First-principles data

crystal & space group & system & theory & remark & result \\
\hline
Pt3Sc4GeO14 & R-3m & - & r2SCAN & - & compression modulus 227 GPa \\
NaCa3SiS3 & Pban & - & r2SCAN & - & magnetic moment 0.00 μB/atom \\
K7SmIrTa7O24 & P1 & - & r²SCANh & 4f levels left out & calculated band-gap energy 2.01 eV \\
CsFeGe2O6 & I41/a & element: Fe & PBEsol+U+V & - & mean U_LR 6.44 eV; linear-response inter-site V averaged over the ligands 1.64 eV; PBEsol+U+V d-orbital weight at the VBM 8 % \\
cesium platinum telluride Cs2PtTe2 & C2/m & - & HSE06, on the structure from r²SCAN+rVV10 & - & high-frequency dielectric constant (HSE06) 5.99 \\
Sc4SnS3 & Pnnm & - & r2SCAN & - & compression modulus 87 GPa \\
KAsTeO6 & P-31c & - & r2SCAN & - & shear modulus G 35 GPa; modulus of elasticity in tension 89 GPa \\
CaV2O6 (calcium metavanadate) & I4/mmm & - & r²SCAN+rVV10 & - & mean atomic volume 12.2 Å^3/atom \\
titanium manganese cobalt antimonide TiMn2Co4Sb3 & I-4m2 & - & r2SCAN & - & E_form -0.28 eV/atom \\
Y-Ru compound Y5Ru3 & I4/mcm & (001) face & r2SCAN & on (001), next to Ru and Y & r2SCAN dissociative adsorption energy of CH4 (adjacent fragments) -0.91 eV \\
Tm2V2O7 & Fd-3m & bands: r2scan, kelvin: 600 & r²SCAN+DMFT on the frontier bands at 600 K, paramagnetic & 4f levels left out; 4f moments left out & calculated electronic gap of the paramagnetic phase from dynamical mean-field theory applied to the frontier bands 2.0 eV; single-axis long-lived local moment of the paramagnetic phase with the frontier bands treated in DMFT 1 Bohr magnetons \\
HgCd3Cl4F4 & P-3m1 & - & HSE06+D3 & - & magnetic moment 0.00 μB/atom \\
KHg2InS4 & I222 & (010) surface & r2SCAN & - & ionization potential 6.52 eV \\
Tl2HfO3 & Pnma & (001) surface & r2SCAN & - & ionization potential 5.32 eV \\
LiCoH3 & Pm-3m & - & r2SCAN & - & magnetic moment 0.20 μB/atom \\
RbLiHfS3 & Cmcm & - & r2SCAN & - & E_form -1.73 eV/atom \\